| Crystal | Symmetry | System | Functional | Result |
|---|---|---|---|---|
| Cs2SiS3 | C2/m | - | r2SCAN | static relative permittivity 7.2 |
| BaIrGe | P4/nmm | -1.5% biaxial strain in the (001) plane | SevenNet-0 (machine-learned potential) | E(ε) − E(0) 2.036 meV atom⁻¹; direction-averaged in-plane stress σ_ip (positive for tension) -0.831 GPa |
| Ag2 Au1 In1 | P4/mmm, #123 | - | MS0 | formation energy per atom -0.14 eV atom⁻¹ |
| Ag1 Cu1 K2 Te2 | P-6m2, #187 | - | PBEsol | second-order elastic constant C13 11.25 GPa; second-order elastic constant C33 28.83 GPa; second-order elastic constant C44 12.49 GPa; ν_H 0.255; longitudinal wave speed c_L in a polycrystal 3.357 km/s; S-wave velocity of the polycrystalline material 1.924 km/s |